a-Si₃N₄ with an areal density of 4.3 per nm² for NH₂ and 4.3 per nm² for NH, (diisopropylamino)silane adsorbed, 1.16 nm² supercell, gas pressure 10 Pa by transition-state theory on r2SCAN+rVV10 (remark: not checked against measurements; one patch of a glass that a learned potential made; the slab has a lower form) -> log10 θ_eq of the intact molecule at 250 °C, neglecting reactions -8.0
gas-phase reaction Si(NMe2)3(OEt) → SiH(NMe2)3 + MeCHO by ωB97M-V//PBE0-D3(BJ) (remark: not checked against measurements) -> reaction enthalpy at 298 K 184.8 kJ mol⁻¹, ΔG (298 K, 1 bar) 130 kJ mol⁻¹, ΔG (500 K, 1 bar) 92 kJ mol⁻¹, ΔG (700 K, 1 bar) 54 kJ mol⁻¹
SiGe (F-43m) with Sb on 1.56% of the Si sites (3.7×10²⁰ cm⁻³), ordered alloy, periodic array of neutral dopants, at the undoped r2SCAN lattice, no spin-orbit coupling by TASK on r2SCAN geometries (remark: not checked against measurements) -> electron Fermi energy (E_F − E_c) from the unperturbed host band structure at the same carrier concentration 0.148 eV, Fermi-level DOS of the undoped crystal in the rigid-band approximation (RBA) at the same electron density n 3.6e+21 per eV per cm³
Rh in #225, isotropic in-plane tensile strain, (111) orientation, out-of-plane lattice spacing optimized by r2SCAN (remark: run without spin, though a magnetic state lies lower at the highest stress) -> Rh–Rh distance for the most elongated neighbor pair under 0% biaxial strain 2.687 angstrom, Rh–Rh distance for the most elongated neighbor pair under 0.8% biaxial strain 2.709 angstrom, Rh–Rh distance for the most elongated neighbor pair under 2% biaxial strain 2.741 angstrom, Rh–Rh distance for the most elongated neighbor pair under 4% biaxial strain 2.795 angstrom, Rh–Rh distance for the most elongated neighbor pair under 6% biaxial strain 2.848 angstrom, Rh–Rh distance for the most elongated neighbor pair under 8% biaxial strain 2.902 angstrom
HBr-covered Si(100), 0.8 molecules/nm² adsorbed on the clean p(2×2) buckled-dimer reconstruction, cell area 1.18 nm² by RPBE//r2SCAN+rVV10 (remark: r2SCAN+rVV10 missed its lab check on level shifts) -> E_vac(modified) − E_vac(unmodified), each relative to the potential deep in the slab 0.07 eV
the reaction Al(CH3)3Cl* + TaCl4* → Al(CH3)2Cl* + Ta(CH3)Cl4* on Al-terminated Al3Ta(110) by harmonic transition-state theory on rev-vdW-DF2 (remark: this method missed its lab check on barriers; the program warned about an electronic state) -> base-10 logarithm of the per-site forward rate constant in s⁻¹ at 200 °C and unit coverages -2.6, base-10 logarithm of the per-site forward rate constant in s⁻¹ at 300 °C and unit coverages -0.1, base-10 logarithm of the per-site forward rate constant in s⁻¹ at 400 °C and unit coverages 1.7
two-atom system of uncharged Al and Y in free space, lowest-energy state found, with respect to the isolated atoms by scalar-relativistic r2SCAN (remark: not checked against measurements) -> interatomic potential energy U(r) at r = 0.2 Å 9529.9 eV, interatomic potential energy U(r) at r = 0.25 Å 5894.3 eV, interatomic potential energy U(r) at r = 0.3 Å 3838.2 eV, interatomic potential energy U(r) at r = 0.35 Å 2630.0 eV, interatomic potential energy U(r) at r = 0.4 Å 1885.9 eV, interatomic potential energy U(r) at r = 0.45 Å 1396.3 eV
polar orthorhombic (Pca21) Hf0.5Zr0.5O2 with Si on 6.25% of the cation sites, stress-free, one quasi-random Hf15Zr15Si2O64 cell by r2SCAN+rVV10 -> Si effective coordination number 4.9, average bond distance of Si to its bonded neighbors 1.738 angstrom, Hf effective coordination number 6.3, average bond distance of Hf to its bonded neighbors 2.115 angstrom, Zr effective coordination number 6.5, average bond distance of Zr to its bonded neighbors 2.133 angstrom
dissociation of C₂H₃ into C₂H₂ and H in the gas phase, parent molecule: vinyl radical by ωB97M-V//ωB97X-D3(BJ) (remark: not checked against measurements) -> ΔE_diss(0 K) 1.53 eV
amorphous silicon nitride with 20 at.% incorporated H (SiN:H, simulated as Si₄₄N₆₂H₂₆), reaction Si-H + H2S → Si-SH + H2 of one molecule with one Si-H bond, at one 1.47 Å Si–H bond selected for a low transition-state energy, attacked Si coordinated by 1 H and 3 N, leaving H by 1 Si by PBE0-D3(BJ) on r2SCAN+rVV10 geometries (remark: the same calculation in r2SCAN+rVV10 missed its lab check on reaction energies; the glass is a bond-switching model) -> overall reaction energy from the separated molecule and glass to the reacted glass and gaseous by-product (negative if exothermic) 0.03 eV
amorphous InGaZnO₄ generated with a cooling rate of 270 K/ps, O atom (neighbours In at 2.10 Å (which has 4 O), In at 2.15 Å (5 O), In at 2.18 Å (5 O), Zn at 2.38 Å (5 O); 2.52 Å from the defect) at interstitial H (charge 0; as H on metal; nearest metals Zn at 1.8 Å, In at 2.1 Å, In at 2.7 Å, Ga at 3.2 Å and In at 3.5 Å) by LAK on r2SCAN geometries (remark: a learned potential made the glass; the structure isn't a minimum in HSE06; this form is never the stable one in HSE06) -> ¹⁷O a_iso -27.0 MHz, ¹⁷O hyperfine coupling A_xx (smallest-magnitude principal value) -6.1 MHz, intermediate-magnitude principal component of the oxygen-17 hyperfine interaction -6.5 MHz, largest-magnitude principal component of the oxygen-17 hyperfine interaction -68.4 MHz
boron-doped silicon (Fd-3m) with a substitutional dopant concentration of 3.9×10²⁰ cm⁻³ (0.781 at.%), periodic neutral impurities, r2SCAN lattice of the undoped host by r2SCAN (remark: not checked against measurements) -> change in the hole Fermi energy due to spin-orbit coupling (measured down from the valence band edge, rigid-band undoped host, same hole count) 0.015 eV
the gas-phase reaction SiF3(NCO) → SiF3 + NCO by ωB97M-V//PBE0-D3(BJ) (remark: not checked against measurements) -> bond-breaking enthalpy at 298 K 535.8 kJ mol⁻¹, ΔG (298 K, 1 bar) 489 kJ mol⁻¹, ΔG (500 K, 1 bar) 456 kJ mol⁻¹, ΔG (700 K, 1 bar) 422 kJ mol⁻¹
NiSi₂, non-close-packed step running along [112̄] on the (111) surface, fluorite structure, unreconstructed, terrace ending in a whole Si-Ni-Si layer, one layer high, from the vicinal (021) surface with terraces 3.8 Å wide, third lowest-energy edge termination in PBEsol at midway chemical potentials, whose least coordinated atom is Si with 4 neighbours, stoichiometric, for the Si atom with 7 neighbours within 2.80 Å by PBEsol -> z − z_bulk (z along the outward normal of the vicinal surface) -0.02 angstrom, average change from bulk in the lengths of bonds to neighboring atoms 0.1 %
SiO2 on the polar faces of Al0.25Ga0.75N, O atom (bonded to 1 Si at 1.64 Å and 2 Ga at 1.96 to 2.25 Å; 0.7 Å into the amorphous SiO2 from the interface at the metal face (0001) of Al0.25Ga0.75N) in a stack by PBEsol ΔSCF on HSE06 geometries (remark: atoms' shifts narrowly missed their lab check; one small model of the interface) -> O 1s core-level shift with respect to the mean binding energy in the a-SiO₂ interior -0.82 eV, O 1s binding-energy shift in the initial-state approximation, referenced to the mean line inside the amorphous SiO₂ layer 0.41 eV, final-state (relaxation) component of the O 1s chemical shift referenced to the mean peak position inside the amorphous SiO₂ -1.23 eV
aqueous cleavage of the Si-Ge bond of Si(OSiH3)(GeH3)2-GeH3 (a cluster model of SiGe under its native oxide) by F⁻, 1 M etchant, 3 more waters treated explicitly, associative channel by ωB97M-V/SMD//B3LYP-D4 (remark: this method missed its lab check) -> reactant complex (RC) electronic energy relative to infinitely separated reactants -29.6 kJ mol⁻¹, electronic energy of transition state 1 (silicon–fluorine bond formation) referenced to the infinitely separated reactants -5.5 kJ mol⁻¹, electronic energy of INT1 (adduct) relative to the isolated reactants -36.9 kJ mol⁻¹, electronic energy of the second intermediate (bond cleaved, new group on the central atom) relative to the separated reactants -27.6 kJ mol⁻¹, electronic energy of the third transition state relative to the separated reactants (Si-O forms and H transfer) 3.8 kJ/mol, E_el(product complex) − E_el(separated reactants) -115.1 kJ mol⁻¹
second intermediate that forms as HF cleaves the Si–N bond of an aqueous Si(NHSiH₃)₂F-NHSiH₃ cluster representing silicon nitride, 3 further explicit waters, etchant at 1 mol/L, associative path; at this point: adduct by B3LYP-D4/C-PCM -> r(Si–N_leaving) 1.870 angstrom
the gas-phase dissociation ZnCpEt → ZnCp + C2H5 by ωB97M-V//ωB97X-D3(BJ) (remark: not checked against measurements) -> ΔE_diss(0 K) 2.83 eV
N/Ti-terminated TiN(100) with adsorbed TiHCl by rev-vdW-DF2 -> shortest adsorbate-to-substrate Ti–N bond distance 1.87 angstrom, shortest Ti-Ti bond length at the adsorbate/surface interface 2.87 angstrom, shortest adsorbate-to-substrate Cl–Ti bond distance 2.66 angstrom, shortest adsorbate-to-substrate H–Ti bond distance 1.96 angstrom, intra-adsorbate Ti–Cl bond length 2.32 angstrom, intra-adsorbate Ti–H bond length 1.85 angstrom
CoSi₂ in #225, random distribution of silicon vacancies, concentration 18% on the silicon sublattice, 12.1 per 100 sites overall by PBEsol (remark: the lattice partly rebuilt itself on relaxing; a cell changed shape, which a film might not allow; not fully relaxed) -> ρ 5.22 g/cm³, relative volume difference from the pristine crystal with the same number of sites (uncertain by 0.5 percentage points or more) -11.1 %
Si₂* → 2 Si* on Al/Sc-terminated Al₃Sc(111) by rev-vdW-DF2 (remark: not checked against measurements) -> reaction energy at infinite separation of the adsorbed species -0.61 eV
an isolated pair of neutral As and Ir atoms, lowest electronic state found, relative to the separate atoms by scalar-relativistic PBE0 (remark: not checked against measurements; lacks spin-orbit coupling, which matters here) -> interatomic potential energy U(r) at r = 1.6 Å 6.217 eV, interatomic potential energy U(r) at r = 1.8 Å -1.179 eV, interatomic potential energy U(r) at r = 2 Å -3.272 eV
amorphous In-Ga oxide (In:Ga = 3:1), O atom (bonded to 4 In at 2.06 to 2.33 Å), defect-free, quenched sample 2 by r2SCAN with semicore states (remark: such values missed their lab check; a learned potential made the glass) -> ¹⁷O quadrupolar coupling constant C_Q -2.87 MHz
elementary step *BN → *B + *N on the Si-terminated tetragonal MoSi₂(112) surface by harmonic transition-state theory on optB88-vdW//rev-vdW-DF2 (remark: the same calculation in rev-vdW-DF2 missed its lab check on barriers; the surface itself rearranges; an adsorbed atom has sunk below the surface) -> log10 of the reverse rate coefficient in s⁻¹ per surface site at 300 °C, for unit coverages of the reacting species 0.2
4H-SiC(0001) surface functionalized with one OH at each top-layer Si site, Cl atom (in ClMoO2; bonded to Mo) of the adsorbed product of the step O-H* + MoO2Cl2 → O-MoO2Cl* + HCl, adsorbate coverage of 1.02 per nm² by HSE06 ΔSCF on r2SCAN+rVV10 geometries (remark: its lab check passed, but had no case like this; an idealized termination; the product may have lower forms) -> Cl 2p3/2 core-level binding energy (CLBE, from the surface's pre-adsorption vacuum level, aligned to one measured peak) 203.39 eV
oxidative addition Pt(CH₂CHCH₂)₂(g) + NH₃(g) → PtH(CH₂CHCH₂)₂(NH₂)(g) by transition-state theory with Eckart tunneling on ωB97M-V//ωB97X-D3(BJ) (remark: this method missed its lab check on rates; may be far slower at low pressure) -> log10 rate constant (cm3 molecule-1 s-1, 100 °C, high-P limit) -38.3, log10 rate constant (cm3 molecule-1 s-1, 200 °C, high-P limit) -32.9, log10 rate constant (cm3 molecule-1 s-1, 300 °C, high-P limit) -29.3, log10 rate constant (cm3 molecule-1 s-1, 400 °C, high-P limit) -26.7
reaction of the OH⁻ anion with GaF₂(H₂O)–OGa(OH)₂(H₂O) (model compound for Ga₂O₃) that cleaves the Ga–O linkage in water, reactants plus 3 explicit H2O, etchant conc. 1 M, hydrolysis route by ωB97M-V/C-PCM//B3LYP-D4 (remark: this method missed its lab check; the metal has fewer neighbors than in many solids, so may react far more easily than its film; the metal may hold too few waters; ωB97M-V's barriers on metals are below measured ones; forms with a further bridge, which can be much lower, were left out) -> maximum Gibbs energy rise from the reactants or any minimum to a later transition state at 25 °C 26.9 kJ mol⁻¹, lg(k/s⁻¹) per bond from Eyring theory at 25 °C and c(etchant) = 1 mol/L 8.1
Ir(111), with a quarter layer of O in fcc hollows (2×2), C atom (bonded to H, 2 C and Mg; one of 5 alike) of intact adsorbed MgCp2, coverage 0.98 per nm² by RPBE ΔSCF on r2SCAN+rVV10 geometries (remark: its lab check passed, but had no case like this; partly dissociated, with a bond stretched by over 18%) -> binding energy of the C 1s photoemission line (zero at the Fermi level, calibrated using one measured line) 283.85 eV
gas-phase dissociation W(iPr)Cl5⁻ → W(iPr)Cl4 + Cl⁻ by ωB97M-V//ωB97X-D3(BJ) (remark: not checked against measurements; far from the other functionals) -> dissociation energy D_0 2.08 eV
O interstitial solute at the 22° (10 9̄ 1̄ 7)/(5 1̄1 6 7) asymmetric GB in hcp-Ru, number 114 of 136 candidate sites, most stable first, ranked by a machine-learned force field, solute areal density 0.84 nm⁻² by r2SCAN -> shortest oxygen-ruthenium distance 1.97 angstrom, O solute Bader net charge -1.00 e, V_Voronoi(O solute) 10.0 Å^3
amorphous oxide with a metal composition of In:Ga:Zn = 4:1:1, O atom (bonded to 3 In and 1 Zn; 3.80 Å from the defect) at an O vacancy holding one H (charge +1; as H on metal; the missing O was bonded to 3 In and 1 Zn; nearest metals Zn at 1.9 Å, In at 2.1 Å, In at 2.2 Å, In at 2.4 Å and In at 3.6 Å) by HSE06 on r2SCAN geometries (remark: such values missed their lab check; a learned potential made the glass) -> ¹⁷O quadrupolar coupling constant C_Q -2.83 MHz
gas-phase reaction Sr(NEt2)2 → Sr(NHEt)(NEt2) + C2H4 by ωB97M(2)//PBE0-D3(BJ) (remark: not checked against measurements) -> reaction enthalpy at 298 K 85.6 kJ mol⁻¹